Calculated properties

compound & theory & result \\
\hline
Ca-containing Σ = 5 (310) CSL boundary in Cu & PBE & γ$_{GB}$ -0.553 J m-2; energy change on solute segregation -1.87 eV per solute; segregation energy of the most weakly bound solute -1.87 eV; expansion normal to the grain boundary 1.40 Å \\
Zr Σ7(21-30) with two Ni & DFT-PBE & γ$_{GB}$ -0.598 J m-2; energy change on solute segregation -1.61 eV per solute; segregation energy of the most weakly bound solute -1.81 eV; expansion normal to the grain boundary 0.542 Å \\
tungsten Σ3(112) CSL boundary decorated with two atoms of carbon & DFT-PBE & γ$_{GB}$ -1.60 J m-2; segregation energy of the most weakly bound solute -1.91 eV; expansion normal to the grain boundary 0.466 Å \\
Co-containing Σ = 5 (310) CSL boundary in Al & DFT-PBE & γ$_{GB}$ -0.086 J m-2; work of separation W$_{sep}$ 1.88 J m-2; segregation energy of the most weakly bound solute -0.879 eV; expansion normal to the grain boundary 0.591 Å \\
Mo Σ3(112) with Os & DFT-PBE & γ$_{GB}$ 0.268 J m-2; grain-boundary embrittlement energy E$_{emb}$ -0.046 eV per solute; segregation energy of the most weakly bound solute -0.491 eV; expansion normal to the grain boundary 0.685 Å \\
Ag Σ5(210) GB with both B and Be & PBE & γ$_{GB}$ -0.062 J m-2; work of separation W$_{sep}$ 1.58 J m-2; expansion normal to the grain boundary 0.661 Å \\